{"compound": "TaAl2", "space_group": "P6_222", "system": "at a pressure of 10 GPa", "method": "rVV10", "density of states within about 0.2 eV of the Fermi energy [states/eV per atom]": 0.670}
{"compound": "tetragonal yttrium disilicide", "system": "(001) in-plane biaxial strain of +1.5%", "method": "SCAN", "density of states within about 0.2 eV of the Fermi energy [states/eV per atom]": 0.449}
{"compound": "TiAg2", "space_group": "P6/mmm", "method": "PBEsol+SOC", "density of states within about 0.2 eV of the Fermi energy [states/eV per atom]": 0.866}
{"compound": "Hf2GaP", "space_group": "P63/mmc", "method": "hybrid DFT (HSE06)", "density of states within about 0.2 eV of the Fermi energy [states/eV per atom]": 0.263, "shear modulus (VRH average) [GPa]": 71.23, "polycrystalline Young's modulus (Hill) [GPa]": 179.7, "elastic stiffness coefficient c11 [GPa]": 194.7, "elastic stiffness coefficient c12 [GPa]": 85.14, "elastic stiffness coefficient c13 [GPa]": 92.39}